Computed values

Compound, Symmetry, Method, ΔH_f [eV atom⁻¹]
Ti2Ta3C3N2, No. 71, DFT (r2SCAN), -1.14
MgBe5N4, P63mc, DFT-PBE, -0.98
YHSe, P-6m2, r2SCAN+rVV10, -1.69
Au2ReCl6, No. 13, r2SCAN+rVV10, -0.62
Li5Ga2Al3S10, No. 5, DFT-PBE, -1.19
CaSnS2, No. 129, r2SCAN+rVV10, -1.44
FeCr5S8, No. 10, DFT (r2SCAN), -0.96
ThCr2Si2-type TlCo2S2, -, DFT (r2SCAN), -0.38
I, No. 68, r2SCAN+D3, 0.04
Mn2Fe2O5, No. 63, r2SCAN+U, -1.80
CeTa3O9, Pmmm, DFT (r2SCAN), -3.29
Ra2FeO4, No. 139, DFT (r2SCAN), -2.30